{"compound": "a single Fe adatom on Si(100)-(2×1), with one H on each dimer atom", "method": "r²SCAN+rVV10", "remark": "this method missed its lab check on barriers; the adatom is metastable, as it's lower once it enters or rearranges the surface; it may sink or react before it hops; it lies within the top layers, so is no ordinary adatom", "hopping diffusion barrier in the second easiest direction [eV]": 1.445}
{"compound": "W_1 on Rh(110)", "method": "r²SCAN+rVV10", "remark": "this method missed its lab check on barriers; the adatom is metastable, as it's lower once it enters or rearranges the surface; the slab's magnetism may be an artefact", "hopping diffusion barrier in the second easiest direction [eV]": 2.231, "barrier for exchange with a surface atom [eV]": 0.382}
{"compound": "a single Pd adatom on bare NiSi(010), in the setting Pnma, whose b is the shortest axis", "method": "rev-vdW-DF2", "remark": "the same calculation in r2SCAN+rVV10 missed its lab check on barriers; the thin slab distorts; the surface is metastable, as it has a lower form", "hopping diffusion barrier in the second easiest direction [eV]": 1.639}